MnPdAs (space group Pnma, No. 62); r²SCAN; energy lowering from the most stable collinear to a spiral spin structure 0.0 meV per magnetic atom; twist rate of the spin spiral 0 ° per nm; canting angle from collinear alignment of the spin spiral's closest spins that rotate relative to each other 0.00 degrees
CaMnTiN3 (space group P4/nmm, No. 129); r²SCAN; largest local moment 3.16 μB; saturation magnetic polarisation Js 0.00 T; E(lowest non-FM order) − E(FM) -52 meV per magnetic atom
Ti2Nb7MoTe16 (space group P-6m2, No. 187); r²SCAN; volume per atom 26.1 Å^3/atom
Co2O(PO4) (space group C2/c); r²SCAN+U; maximum altermagnetic splitting ΔE_max 0.47 eV; mean altermagnetic spin-splitting energy ⟨ΔE⟩ 0.082 eV; energy of the lowest non-altermagnetic order relative to the lowest altermagnetic order 115.5 meV per magnetic atom
TeF4 (space group P212121, No. 19); HSE06 with spin-orbit coupling; valence-band-edge valley splitting calculated with HSE06 0.000 meV; HSE06 lowest direct band gap minus fundamental band gap, both including spin–orbit coupling 0.00 eV
TiBe12 (space group I4/mmm); the RPA on formation and cohesion (on r²SCAN's orbitals) (remark: from hcp Ti); formation energy from exact exchange plus RPA correlation (EXX+RPA) -0.14 eV/atom
MnFe3Sc4O12 (space group P31m, No. 157); r²SCAN+U; magnetization allowing for noncollinear spins 0.00 T; energy of the FM state above the lowest magnetic order (collinear or noncollinear) 158 meV per magnetic atom
BaZnSbTe4 (space group Pccm, No. 49); r²SCAN; magnetization M 0.00 μB per atom
ScGaO2 (space group P21/m, No. 11); r²SCAN; volume per atom 13.6 Å^3/atom
Co2Be (space group I4/mmm, No. 139); r²SCAN; density 7.48 g/cc; signed distance to the hull of all other phases (positive above) 12 meV per atom; energy of cohesion 4.52 eV/atom; N(EF) 0.49 per eV per atom
GaSe (space group C2/c, No. 15); vdW-DF-cx; density 5.69 g/cc [measured: GaSe (phase not stated): density 5.03 g/cm³ (298 K)]
AgCd2FeTe4 (space group I-42m, No. 121); r²SCAN+rVV10; signed distance to the hull of all other phases (positive above) 63 meV per atom
ScB3Se6 (space group R3, No. 146); the learned potential PET-MAD, at its own relaxed structure and not DFT's; equilibrium volume predicted by a machine-learned interatomic potential 19.93 Å^3/atom; formation energy ΔEf with structures relaxed and evaluated by a machine-learned interatomic potential -0.413 eV/atom; MLIP energy above competing phases (MLIP-relaxed structures) 242 meV per atom
Ni3Pt4 (space group I4/mmm, No. 139); r²SCAN; volume per atom 13.4 Å^3/atom
Fe5CoGe2 (space group Pn-3m); r²SCAN, harmonic; frequency of the lowest-lying optic mode at the Brillouin-zone centre (r²SCAN, imaginary taken as negative) 96 cm⁻¹; highest Γ-point phonon frequency without LO-TO splitting (r2SCAN) 302 cm⁻¹; DFT (r2SCAN) frequency of the lowest-lying period-doubling lattice mode (imaginary taken as negative) 40 cm⁻¹; r²SCAN minimum phonon frequency (negative if imaginary, otherwise set to 0) 0 cm⁻¹; r²SCAN maximum phonon frequency ω_max 302 cm⁻¹; average phonon frequency (r2SCAN) 199 cm⁻¹
CoPdZn2 (space group Fm-3m), double counting: fixed, bands: r2scan, kelvin: 600; r²SCAN+DMFT at 600 K with a fixed double counting; DMFT magnetic-ion character of the band-edge states (lesser of the two edge values, 0 if there is no gap or a broad band defines it) 0.00 %